Simulation summary

At the rev-vdW-DF2 level, a 5-layer stack of WSe2 in AbA BcB CbC BcB CbC stacking (sites lettered from the bottom, anions in capitals) (remark: not checked against measurements) shows a spacing between the facing atomic planes of layers 1 and 2 (from the bottom) of 3.185 Å, a spacing between the facing atomic planes of layers 2 and 3 (from the bottom) of 3.178 Å, a spacing between the facing atomic planes of layers 3 and 4 (from the bottom) of 3.179 Å and a spacing between the facing atomic planes of layers 4 and 5 (from the bottom) of 3.178 Å.
At the LDA on r2SCAN+rVV10 geometries level, the (31-40)-plane 180° domain wall of wz-AlP (an IDB* with a kink every 3½ cells, whose step moves those kinks) (remark: not checked against measurements) shows a wall energy of 233.4 mJ/m² and a barrier for the whole wall to move one step of 114.3 mJ/m².
At the rev-vdW-DF2 level, an ordered monolayer of the phosphonic acid C8H19O3P (R-PO(OH)2 → RPO3* + H2, R = octyl) on bare Au(111) surface (3.43 molecules per nm², 1 per cell) (remark: without the herringbone reconstruction) shows a number of gauche bonds in the tails of 0 per cell, a mean number of bonds to the surface of 3 per molecule and a mean bond length from the molecule's O to the surface's Au of 2.17 Å.
According to transition-state theory on optB88-vdW//r2SCAN+rVV10, MoCl5 adsorbed on a full inhibitor layer of (dimethylamino)trimethylsilane (bound by SiMe3(NMe2) → SiC3H9* + C2H6N*; 1.3 per nm²) on clean C54-TiSi2(001) (1.57 nm² cell, gas at 10 Pa) (remark: not checked against measurements; the slab has a lower form; with estimated vibrations) has a log10 of the equilibrium fractional coverage by the intact molecule, ignoring reactions (400 °C) of 0.0.
At the rev-vdW-DF2//r2SCAN+rVV10 level, the etch step (*Si)SiF3 + F(g) → *Si• + SiF4(g) (F• breaking the last Si-Si back bond; once the site has reacted with 2 F2) on Si(100)-(2×1), with one F on each dimer atom (1.18 nm² cell) (remark: not checked against measurements) shows a reaction energy (from the separated reactants to the separated products) of -4.55 eV.
At the rev-vdW-DF2 level, 6-atom Sb cluster on α-cristobalite SiO2(101) with 4.9 F per 100 Å² (unreacted with the surface) (remark: the same calculation in r2SCAN+rVV10 missed its lab check; the flat form isn't level) shows an energy of the heaped or upright form less the flat-lying form of -1.77 eV.
At the LAK on r2SCAN geometries level, an O atom (bonded to 2 In and 1 Zn; 3.39 Å from the defect) at an O vacancy (charge 0; the missing O was bonded to 2 In and 1 Ga; nearest metals In at 1.7 Å, Ga at 1.7 Å, In at 1.8 Å, Zn at 3.4 Å and In at 3.8 Å) in low-density amorphous structure of InGaZnO4 at 4.75 grams per cubic centimetre (remark: such values missed their lab check; a learned potential made the glass) shows a quadrupole coupling C_Q of ¹⁷O of 4.91 MHz.
At the CCSD(T)//ωB97X-D3(BJ) level, the electron-induced heterolytic cleavage MoH2Cl4 → MoHCl4⁺ + H⁻ with isomerization of the cation in the gas phase (remark: not checked against measurements; some of this molecule's thresholds have a large triples correction; the neutral has a lower form) shows a thermochemical threshold energy at 0 K of 9.09 eV.
According to r2SCAN+rVV10, a free-standing (110) film of 3 cation layers cut from monoclinic (P21/c) HfO2 (bare) (remark: not checked against measurements; it may have no barrier to the lower form; only metastable) has a mean cation Bader charge in cation layer 1 (counted from the face with the higher vacuum level) of 2.58 e, a mean cation Bader charge in cation layer 2 (counted from the face with the higher vacuum level) of 2.63 e and a mean cation Bader charge in cation layer 3 (counted from the face with the higher vacuum level) of 2.57 e.
At the HSE06 level, silicon on the selenium site (Si_Se) in GeAsSe (Pnna, #52) (with the pure elements as reservoirs) (remark: not checked against measurements) shows a formation energy with Fermi level in mid gap of 2.28 eV, a most stable charge with Fermi level in mid gap of 0.00 e, a formation energy with Fermi level at valence band top (charge +2) of 1.08 eV, a formation energy with Fermi level at valence band top (charge 0) of 2.28 eV and a formation energy with Fermi level at valence band top (charge -2) of 5.90 eV.
At the LAK on r2SCAN geometries level, a Zn atom (bonded to 5 O; 3.75 Å from the defect) at an O vacancy holding two H (charge +2; as one H on metal and a hydroxyl; the missing O was bonded to 2 Ga and 1 Zn; nearest metals Ga at 1.8 Å, Zn at 1.9 Å, Ga at 2.0 Å, Ga at 3.2 Å and Ga at 3.4 Å) in In-Ga-Zn oxide (amorphous, 1:1:4 metal atomic ratio) (remark: such values missed their lab check; a learned potential made the glass) shows a quadrupole coupling C_Q of ⁶⁷Zn of 16.0 MHz.
According to a collision-limit estimate on CCSD(T)//PBE0-D3(BJ), the gas-phase reaction V(O)Me3 → V(O)Me2 + Me (remark: not checked against measurements) has a log10 of an upper bound on the high-pressure rate constant in s⁻¹ (200 °C) of -8.9, a log10 of an upper bound on the high-pressure rate constant in s⁻¹ (300 °C) of -4.1 and a log10 of an upper bound on the high-pressure rate constant in s⁻¹ (400 °C) of -0.8.
At the scalar-relativistic r2SCAN level, an isolated Mn⁰–Zr⁰ atom pair (lowest electronic state found, spin-unrestricted) shows an expectation value of S² (0.25 Å apart) of 0.76, an expectation value of S² (0.3 Å apart) of 3.76, an expectation value of S² (0.35 Å apart) of 3.76, an expectation value of S² (0.4 Å apart) of 3.76, an expectation value of S² (0.45 Å apart) of 3.76 and an expectation value of S² (0.5 Å apart) of 0.85.
At the r2SCAN-D4/SMD//B3LYP-D4 level, peracetic acid (PAA) oxidation of the Si–Si bond of the Si model cluster Si(SiH3)(OH)F–SiH3 in aqueous solution (3 further explicit waters, etchant at 1 mol/L, multistep oxidation) (remark: this method missed its lab check) shows a Gibbs energy of the reactant complex relative to the separated reactants (25 °C) of 14.9 kJ/mol, a Gibbs energy of the first transition state relative to the separated reactants (Si-O forms and H transfer, 25 °C) of 33.7 kJ/mol, a Gibbs energy of the intermediate relative to the separated reactants (adduct, 25 °C) of 30.6 kJ/mol, a Gibbs energy of the second transition state relative to the separated reactants (Si-O forms, Si-Si breaks and O-O breaks, 25 °C) of 22.5 kJ/mol and a Gibbs energy of the product complex relative to the separated reactants (25 °C) of -522.0 kJ/mol.
At the r2SCAN+rVV10 level, Ca-Sn co-doped wurtzite AlN with 8.33% Ca and 8.33% Sn on the cation sites (stress-free, one quasi-random Al40Ca4Sn4N48 cell) (remark: this method missed its lab check) shows an electromechanical coupling kt² of 7.3 %.
At the rev-vdW-DF2 level, an adlayer of (CH3)3CN on the Si termination of TaSi2(10-12) (2.04 nm² cell) shows a work function (2.0 per nm²) of 3.96 eV, a mean Bader charge per adsorbate (2.0 per nm²) of -1.26 e, a work function (2.5 per nm²) of 3.72 eV, a mean Bader charge per adsorbate (2.5 per nm²) of -1.36 e, a work function (2.9 per nm²) of 3.53 eV and a mean Bader charge per adsorbate (2.9 per nm²) of -1.39 e.